Simulation summary

We ran r2SCAN+SOC on a neutral phosphorus vacancy (site 3 of 4) in trigonal ordered Hf0.25Zr0.75P [No. 156] (32-atom simulation cell, with respect to the elemental phases) (remark: doubtful: it includes the strain energy of another functional's geometry) and found that its formation energy E_f is 4.11 eV.

We ran PET-OMAD-S (machine-learned potential) on InGaAl3As5 [Cm] and found that its Hill shear modulus is 33.04 GPa, its Hill-averaged Young's modulus is 84.37 GPa, its ν (Hill average) is 0.277, its estimated Vickers hardness (empirical correlation) is 4.989 GPa, its polycrystalline P-wave velocity is 4.898 km/s and its transverse elastic wave velocity in the polycrystal is 2.721 km/s.

When a neutral native bromine interstitial in orthorhombic Li5NBr2 [No. 71] (40-atom simulation cell, with respect to the elemental phases) is calculated with r2SCAN+D3(BJ)-ATM, the formation energy E_f is 0.19 eV.

When monoclinic K2PbSSe [No. 11] is calculated with PET-OMat-S (machine-learned potential) (remark: without LO-TO splitting), the highest phonon wavenumber at q = 0 (without LO–TO splitting) is 275 1/cm.